First-principles data

With rSCAN, we obtain for Sr2CaBN3 in P4/mmm (remark: doubtful: it includes the strain energy of another functional's geometry) an enthalpy of formation of -1.18 eV per atom.